Simulation summary

Compound  Space group  Theory  Calculated energy band gap [eV]
CdSnPBi  R3m, No. 160  HSE06  0.25
H<sub>2</sub>CdSnO<sub>4</sub>  Pm, No. 6  HSE06@PBE  2.73